Simulation summary

[ωB97M-V//ωB97X-D3(BJ)] gaseous Ru(NH2)(hfac)(CO)2⁻, anion of: amidodicarbonyl(hexafluoroacetylacetonato)ruthenium: 2S+1 (ground state) = 2